DFT results

crystal, symmetry, system, functional, result
Ag3SiS4, Pmn21, spin-orbit: if heavy, r2SCAN with the coupling to phonons, "γ (r2SCAN, with SOC correction if any) 25.50 mJ/(mol K²)"
Sc2Ge2O7, "P21/c, monoclinic", -, r2SCAN, modulus of elasticity in shear 65 GPa; Young modulus 169 GPa